Simulation summary

HMe-amd adsorbed on Sc/Si-terminated ScSi(010) (axes c < a < b), HMe-amd: N,N'-dimethylacetamidine | rev-vdW-DF2 (remark: this method missed its lab check on binding energies; the program warned about an electronic state) | harmonic free energy of adsorption at 10 Pa (200 °C): -0.27 eV | harmonic free energy of adsorption at 10 Pa (300 °C): 0.02 eV | harmonic free energy of adsorption at 10 Pa (400 °C): 0.31 eV